Within ωB97M-V//ωB97X-D3(BJ), the gas-phase dissociative ionization e⁻ + SiFCl3 → SiCl3⁺ + F + 2 e⁻ (remark: not checked against measurements) is found to have a thermochemical threshold at 0 K of 14.39 eV. Within PBE0-D3(BJ)//ωB97X-D3(BJ), Br⁻ formation from gaseous POBr₂ by electron-induced ion-pair dissociation, leaving POBr⁺ (remark: not checked against measurements) is found to have a thermochemical threshold at 0 K of 8.62 eV.